tetragonal vanadium niobium boride V4NbB4 [I4/m] / PBEsol / bulk modulus B: 214 GPa
rhombohedral HgGeO3 [R-3c] / PBEsol / bulk modulus B: 191 GPa